1. rutile SnO2, aluminum–aluminum defect pair (Al_Sn–Al_Sn), charge -1, spin 1/2, about Cs symmetry, nucleus: Sn with 6 O at 2.05 to 2.10 Å, 4.69 Å from the atom with the most spin, mean of 2 alike: PBEsol on HSE06 geometries (remark: the isotropic part lacks core polarization) isotropic ¹¹⁹Sn hyperfine coupling constant A_iso 27.8 MHz, axial component b of the tin-119 hyperfine tensor (A∥ = A_iso + 2b) -0.53 MHz